{"formula": "Y5Pt2Ag", "sg": "I4/mcm", "xc": "r2SCAN", "volume [Å^3/atom]": 25}
{"formula": "tetragonal Ta₄Nb₄Mo", "sg": "I4/mmm, #139", "xc": "r2SCAN", "volume [Å^3/atom]": 18}